First-principles data

| Compound | Case | Theory | Remark | Result |
|---|---|---|---|---|
| InGaZnO4 with an amorphous structure | In atom (neighbours O at 2.08, 2.12, 2.14 and 2.20 Å; nearest metal Ga at 3.01 Å; 5.13 Å from the defect) with the most spin in its sphere at an O vacancy holding one H (charge 0; as H on metal; the missing O was bonded to 2 Ga and 2 Zn; nearest metals Zn at 1.7 Å, Zn at 2.0 Å, Ga at 2.2 Å, Ga at 2.4 Å and Zn at 3.4 Å) | LAK on r2SCAN geometries | not checked against measurements; a learned potential made the glass; the isotropic part lacks core polarization; this form is never the stable one in HSE06 | A_iso(¹¹⁵In) 1299 MHz; principal ¹¹⁵In hyperfine coupling constant of least magnitude 1216 MHz; principal value of A(¹¹⁵In) with the second-largest magnitude 1220 MHz; principal ¹¹⁵In hyperfine coupling constant of greatest magnitude 1462 MHz |
| amorphous In-Ga-Zn oxide (In:Ga:Zn = 4:1:1) | metal with the most spin at an O vacancy holding one H (charge 0; with one electron trapped on metals) | LAK on r2SCAN geometries | not checked against measurements; a learned potential made the glass; the isotropic part lacks core polarization; such forms are almost never the stable ones; most sites may ionize in a larger cell; some sites aren't minima in HSE06 | isotropic ¹¹⁵In hyperfine coupling, mean over 5 sites where that is In 2934 MHz; ¹¹⁵In isotropic hyperfine parameter a_iso (lower end of the range over 5 sites where that metal is In) 1493 MHz; highest ¹¹⁵In Fermi contact hyperfine coupling over 5 sites where the metal in question is In 4881 MHz; 1σ of the ¹¹⁵In Fermi-contact hyperfine coupling across 5 sites where that is In 1383 MHz |
| amorphous indium gallium zinc oxide with an atomic ratio of In:Ga:Zn = 1:1:4 | In atom (neighbours O at 2.07, 2.13, 2.15, 2.16 and 2.36 Å; nearest metal Zn at 3.03 Å; 4.94 Å from the defect) at an O vacancy (charge +1; the missing O was bonded to 4 Zn; nearest metals Zn at 1.8 Å, Zn at 2.1 Å, Zn at 3.1 Å, Zn at 3.2 Å and In at 3.4 Å) | LAK on r2SCAN geometries | not checked against measurements; a learned potential made the glass; it may ionize in a larger cell; the isotropic part lacks core polarization; this form is never the stable one in HSE06 | A_iso(¹¹⁵In) 88.0 MHz; principal ¹¹⁵In hyperfine coupling constant of least magnitude 86.0 MHz; principal value of A(¹¹⁵In) with the second-largest magnitude 86.0 MHz; principal ¹¹⁵In hyperfine coupling constant of greatest magnitude 90.0 MHz |
| amorphous In-Ga-O with In:Ga = 1:5 | In atom (neighbours O at 2.05, 2.06, 2.08, 2.12 and 2.57 Å; nearest metal In at 3.04 Å; 2.8 Å from the defect) at an O vacancy with one H 2.8 Å away (charge 0; as H on metal; the missing O was bonded to 1 In and 2 Ga; the metals nearest to the vacant site are Ga at 2.1 Å, In at 2.2 Å, Ga at 2.6 Å, In at 2.8 Å and Ga at 3.2 Å) | LAK on r2SCAN geometries | not checked against measurements; a learned potential made the glass; the isotropic part lacks core polarization; this form is never the stable one in HSE06 | A_iso(¹¹⁵In) 561 MHz; principal ¹¹⁵In hyperfine coupling constant of least magnitude 536 MHz; principal value of A(¹¹⁵In) with the second-largest magnitude 540 MHz; principal ¹¹⁵In hyperfine coupling constant of greatest magnitude 607 MHz |